Calculated properties

Task: estimate the scalar-relativistic MP2 result for a pair of neutral Si and S atoms in vacuum (lowest state identified, atoms colliding head-on, vs. initial relative kinetic energy) (remark: not checked against measurements).
Answer: distance of closest approach (at 1 eV) 1.462 Å, distance of closest approach (at 3 eV) 1.422 Å, distance of closest approach (at 10 eV) 1.320 Å, distance of closest approach (at 30 eV) 1.151 Å, distance of closest approach (at 100 eV) 0.874 Å and distance of closest approach (at 300 eV) 0.624 Å

Q: What does PBEsol give for Ca and Zr co-doped wurtzite AlN (8.33% and 8.33% of cation sites, respectively) ((0001) film, equibiaxial strain +1%, one SQS realization (Al40Ca4Zr4N48), single polarization domain) (remark: not checked against measurements)?
A: The piezoelectric constant e33 is 2.11 C/m², the piezoelectric constant e31 is -0.64 C/m², the piezoelectric constant e15 is -0.30 C/m² and the piezoelectric constant e31,f of a clamped film is -1.63 C/m².

Q: What does RPBE//r2SCAN+rVV10 give for the reaction MoF6 → MoF5* + F* on bare Ru(0001) surface (lateral cell area: 1.01 nm²) (remark: r2SCAN+rVV10 missed its lab check on barriers)?
A: The activation barrier (from the adsorbed state) is 0.04 eV and the transition-state energy (relative to the separated reactants) is 0.26 eV.

Q: What does r2SCAN+rVV10 give for a metal–ferroelectric–metal stack (P4mm BaTiO3 (001) film, CoAl (001) electrodes with Co termination, short-circuited) (16 cation planes thick, ending in TiO2 below and BaO above, CsCl-type CoAl strained to fit the film, abrupt single-domain model) (remark: not checked against measurements; carriers spilled into the film in r2SCAN+rVV10, so barriers and fields reflect a pinned band edge, not the interface; sensitive to spin)?
A: The difference between the polarities in the two interfaces' mean electron barrier (polarized up minus down) is -0.10 eV.